clean (0001)-oriented α-Al2O3 surface, surface O atom (bonded to 2 Al, and to Si of the adsorbate; 0.2 Å above the adsorbate-free surface's top heavy atom) beside reacted Si2H6 (split into H5Si2 (on O) and H (on Al)), surface coverage 0.73 nm⁻² / r²SCAN+rVV10 (remark: other products may be lower) / distance from O to its nearest bonded Al neighbour: 1.89 angstrom / largest bond length d(O–Al): 1.95 angstrom / O–Si(ads) bond length: 1.68 angstrom